With PBEsol, we obtain for SrTa2O6 [P4/mmm] a lattice constant a of 3.934 Å, a lattice constant c of 7.958 Å, a crystal density of 7.354 g/cm3 and a mean NN distance of 2.047 Å.
Calculations on Sr3SiO [Imma] with HSE06 yield a lattice constant a of 7.102 Å, a b-axis length of 10.07 Å, a lattice constant c of 7.139 Å, a crystal density of 3.993 g/cm3, a mean NN distance of 2.667 Å and a Si–neighbour distance averaged over the 12 closest atoms of 3.569 Å.
With r2SCAN, we obtain for GaMg3La4 [R-3m] (at p = 3 GPa) a lattice constant a of 5.407 Å, a lattice constant c of 26.55 Å, a crystal density of 5.174 g/cm3, a mean NN distance of 3.245 Å, a shortest bond length from Ga to its first coordination sphere of 3.195 Å and a largest Ga–ligand distance in the first coordination shell of 3.277 Å.
With r2SCAN, we obtain for Sr2CuO4 [I4/mmm] a lattice constant a of 3.851 Å, a lattice constant c of 12.25 Å, a crystal density of 5.535 g/cm3, a mean NN distance of 2.080 Å, a shortest bond length from O to its first coordination sphere of 1.911 Å and a largest O–ligand distance in the first coordination shell of 1.926 Å. As measured, Sr2CuO4 (I4/mmm) has a = 3.795, c = 12.507 Å (oxygen content 4-δ).
Calculations on AgSn2Bi3 [Cc] with r2SCAN yield a lattice constant a of 8.120 Å, a b-axis length of 14.30 Å, a lattice constant c of 8.188 Å, a crystal density of 7.195 g/cm3, a mean NN distance of 2.834 Å and an interaxial angle β in the conventional cell of 109.3 deg.
Calculations on TeSe2 [C2/m] (-1.5% (100) biaxial strain) with rev-vdW-DF2 yield a lattice constant a of 10.08 Å, a b-axis length of 3.902 Å, a lattice constant c of 5.048 Å, a crystal density of 5.034 g/cm3, a mean NN distance of 2.549 Å and a shortest bond length from Se to its first coordination sphere of 2.412 Å.
Calculations on ordered Mg0.5Zn0.5O [Cmmm] (-1.5% (001) biaxial strain) with r2SCAN yield a lattice constant a of 7.650 Å, a b-axis length of 7.663 Å, a lattice constant c of 3.320 Å, a crystal density of 4.153 g/cm3, a mean NN distance of 1.941 Å and a shortest bond length from O to its first coordination sphere of 1.932 Å.
Calculations on ordered In0.75Ga0.25S [Pm] with PBEsol (remark: doubtful) yield a lattice constant a of 4.420 Å.
With r2SCAN, we obtain for Pd3Cu2Ge [Cmmm] a lattice constant a of 4.033 Å, a b-axis length of 11.81 Å, a lattice constant c of 3.450 Å, a crystal density of 10.49 g/cm3, a mean NN distance of 2.595 Å and a shortest bond length from Ge to its first coordination sphere of 2.579 Å.
Calculations on Al2BAs3 [P3m1] (+2% (0001) biaxial strain) with r2SCAN yield a lattice constant a of 3.890 Å, a lattice constant c of 9.401 Å, a crystal density of 3.903 g/cm3, a mean NN distance of 2.289 Å, a shortest bond length from As to its first coordination sphere of 2.077 Å and a largest As–ligand distance in the first coordination shell of 2.460 Å.
Calculations on PdCeSb [P6_3/mmc] with PBEsol yield a lattice constant a of 4.555 Å, a lattice constant c of 7.778 Å, a crystal density of 8.752 g/cm3 and a mean NN distance of 2.843 Å.
Calculations on MoBaF6 [R-3m] with r2SCAN yield a lattice constant a of 7.516 Å, a lattice constant c of 7.329 Å, a crystal density of 4.825 g/cm3 and a mean NN distance of 2.060 Å.